Computed values

compound & symmetry & system & theory & remark & highest optical phonon frequency at Γ [cm⁻¹] \\
\hline
MgBa$_{2}$B$_{2}$O$_{6}$ & No. 166 & - & DFT-r2SCAN & without LO-TO splitting & 1216 \\
WRu3Al2 & P4/mmm & +2% biaxial strain in the (100) plane & DFT-HSE06 & without LO-TO splitting & 383 \\
ScZnSe$_{2}$ & No. 166 & using the MgScSe$_{2}$ cell parameters & DFT-r2SCAN & without LO-TO splitting & 274 \\
CdCaSe$_{2}$ & No. 166 & - & SevenNet-l3i5 (machine-learned potential) & without LO-TO splitting & 191 \\
GaInSeTe & No. 156 & - & r2SCAN+D3(BJ) & without LO-TO splitting & 257 \\
HfSSe & No. 156 & - & rVV10 & without LO-TO splitting & 307 \\
In$_{2}$ZnCo$_{6}$Sc$_{3}$ & No. 12 & - & PET-OMat-S (machine-learned potential) & without LO-TO splitting & 266 \\
In$_{3}$Cu$_{2}$La & No. 191 & - & DFT (LDA) & without LO-TO splitting & 223 \\
PoGa2S4 & I4/m & +3.6% biaxial strain in the (001) plane & DFT-r2SCAN & without LO-TO splitting & 400 \\
KScZr2O6 & Imm2 & - & SevenNet-0 (machine-learned potential) & without LO-TO splitting & 752 \\
Cu$_{3}$InS$_{2}$ & No. 12 & - & PET-OMat-S (machine-learned potential) & without LO-TO splitting & 317 \\
Ni$_{5}$Pd & No. 65 & - & DFT-r2SCAN & without LO-TO splitting & 281 \\
Zn$_{2}$HgCd$_{2}$Te$_{5}$ & No. 160 & - & PET-OMAD-S+D3(BJ) (machine-learned potential) & without LO-TO splitting & 198 \\
Pt$_{2}$Nb & No. 71 & (001) biaxial strain, ε = +0.8% & DFT-HSE06 & without LO-TO splitting & 192 \\
TaC & Cmcm & - & DFT-PBEsol & without LO-TO splitting & 617 \\
Sc$_{2}$CsRbSe$_{4}$ & No. 187 & using the RbCsSc$_{2}$S$_{4}$ cell parameters & DFT-r2SCAN & without LO-TO splitting & 324 \\